First-principles data

| compound | space group | system | theory | remark | result |
|---|---|---|---|---|---|
| reaction O$_{2}$* → 2 O* on Ru(10$\bar{1}$5) precovered with 2.4 Me-amd per nm² | - | 1.69 nm² cell, Me-amd: N,N'-dimethylacetamidinate | r2SCAN+rVV10//rev-vdW-DF2 | the same calculation in rev-vdW-DF2 missed its lab check on clean surfaces' barriers; the clean surface's cell may differ in width | energy of the transition state less that on the clean surface, both relative to the gas 0.30 eV |
| CuAu-I ordered InGaAs$_{2}$ | - | rhenium replacing gallium, ordered alloy, ground-state structure in each charge state | DFT-HSE06 | not checked against measurements | change in formation energy at a hydrostatic volume change of -1.5% (charge 0) -13 meV; change in formation energy at a hydrostatic volume change of +1.5% (charge 0) 14 meV; change in formation energy at -2% biaxial strain in the (001) plane (charge 0) -23 meV; change in formation energy at +2% biaxial strain in the (001) plane (charge 0) 24 meV; change in formation energy at -1% strain under uniaxial stress along [100] of the tetragonal cell (charge 0) -6 meV; change in formation energy at +1% strain under uniaxial stress along [100] of the tetragonal cell (charge 0) 6 meV |
| zirconium disilicide (ZrSi$_{2}$) | Cmcm, no. 63 | interstitial argon atom, alternative low-energy site, Ar kicks out a host Si atom and occupies its site, coordinated by 2 Zr and 7 Si, 0.66 Å from the nearest ideal Si position, with host Si displaced off-lattice | DFT-r2SCAN | - | shortest Ar-Zr distance 2.47 Å; shortest Ar-Si distance 2.65 Å |
| first intermediate in the aqueous cleavage of the Hf-N bond of Hf(OH)3-NHHf(OH)3 (a cluster model of the oxidised surface of a nitride of Hf) by HF2⁻ | - | 3 further explicit waters, etchant at 1 mol/L, a path on which the metal first binds the new group; at this point: with the bond whole and a new group other than water on the metal | ωB97M-V/SMD//B3LYP-D4 | - | Hf-N Wiberg bond order (bond to the leaving group) 0.47; intrinsic atomic orbital charge on the central Hf 1.74 e; intrinsic atomic orbital charge on the leaving N -0.99 e; Hf-F Wiberg bond order (new bond) 0.63 |
| amorphous ternary oxide containing indium and gallium in a mole ratio of 3 to 1 | - | In atom (bonded to 5 O at 2.05 to 2.22 Å), defect-free, melt-quenched sample 8 | DFT-r2SCAN | such values missed their lab check, which had only other elements; a learned potential made the glass | quadrupole coupling C_Q of ¹¹⁵In -201 MHz; field-gradient asymmetry η 0.57 |
| amorphous ternary oxide containing gallium and zinc in a mole ratio of 1 to 1 | - | Zn atom (bonded to 4 O; 3.71 Å from the defect) at an O vacancy with one H 2.2 Å away (charge -1; as H on metal; the missing O was bonded to 1 Ga and 3 Zn; the metals nearest to the vacant site are Zn at 1.5 Å, Zn at 1.9 Å, Zn at 2.1 Å, Ga at 2.3 Å and Ga at 3.4 Å) | HSE06 on r2SCAN geometries | such values missed their lab check; a learned potential made the glass; the structure isn't a minimum in HSE06; metals trap two of the electrons; the sign means little, as η is near 1 | quadrupole coupling C_Q of ⁶⁷Zn -13.7 MHz |
| amorphous GeS2 | - | reaction Ge-S + HBr → Ge-Br + H-S of one molecule with one Ge-S bond, lowest found in a search over such bonds | r2SCAN on r2SCAN+rVV10 geometries | the same calculation in r2SCAN+rVV10 missed its lab check on reaction energies; a learned potential made the glass; the attacked bond doesn't fully break | reaction energy (from the free gas and the empty glass, negative if favourable) -0.79 eV |
| HCl-modified H:Si(100)-(2×1) (3.4 added HCl/nm², originally one H per dimer atom) | - | recoil ejection of Cl from the surface, kick along the outward normal to the Cl atom, which has 1 Cl-Si bond to the surface and is outermost, 1.18 nm² cell at 0 K, one trajectory after a recoil of 4.685 eV, the departing fragment being the kicked atoms with any ligands that hung on them, less any that have broken away | r2SCAN molecular dynamics | - | kinetic energy of the departing fragment along the normal (at 10.31 fs) 4.06 eV; kinetic energy of the departing fragment along the normal (at 22.53 fs) 2.82 eV; kinetic energy of the departing fragment along the normal (at 37.93 fs) 1.48 eV; kinetic energy of the departing fragment along the normal (at 59.93 fs) 0.27 eV; kinetic energy of the departing fragment along the normal (at 136.93 fs) 0.01 eV |